Simulation summary

HSE06 on r2SCAN geometries predicts that an In atom (with a share of the trapped electrons; neighbours O at 2.18, 2.21, 2.22 and 2.35 Å; nearest metal Zn at 2.65 Å; 1.7 Å from the defect) at an O vacancy (charge 0; the missing O was bonded to 2 In and 2 Zn; nearest metals In at 1.7 Å, Zn at 2.1 Å, Zn at 2.4 Å, In at 2.6 Å and Zn at 3.2 Å) in amorphous In-Zn oxide (In:Zn = 1:2) (remark: such values missed their lab check, which had only other elements; a learned potential made the glass; it may ionize in a larger cell) has a quadrupole coupling C_Q of ¹¹⁵In of -132 MHz and a field-gradient asymmetry η of 0.65.

r2SCAN on HSE06 geometries gives the Cu_Zn–Sn_Zn pair in zinc oxide (ZnO) (charge +2, spin 1/2, about C1 symmetry, nucleus: O with 1 Cu at 1.89 Å and 3 Zn at 1.95 to 2.01 Å, 1.89 Å from the atom with the most spin) a quadrupole coupling eQVzz/h of ¹⁷O of -1.41 MHz and a net spin on the atom (in its Voronoi cell) of 0.087 electrons.

r2SCAN ΔSCF on HSE06 geometries gives an O atom (bonded to 3 Al at 1.77 to 1.81 Å; 4.1 Å from the defect's centre; 4.4 Å into the amorphous Al2O3 from the interface at the C face (000-1) of 4H-SiC) at an O vacancy (charge +2; 2.1 Å into the amorphous Al2O3 from the interface at the C face (000-1) of 4H-SiC) in a stack of 4H-SiC(0001) with an overlayer of Al2O3 (remark: atoms' shifts narrowly missed their lab check; one small model of the interface; includes a wider rearrangement of the stack) a core-level O 1s binding-energy shift (relative to the mean line inside the amorphous Al2O3 without the defect) of 1.05 eV.

RPBE gives a single W atom adsorbed on a pseudomorphic Pd bilayer on Cu(100) (remark: the same calculation in r2SCAN+rVV10 missed its lab check on metal adatoms; the adatom is metastable, as it's lower once it enters or rearranges the surface; the adatom is partly embedded, or the surface buckles under it; the added element's arrangement is assumed) an adsorption energy from the free atom (negative if bound) of -6.667 eV.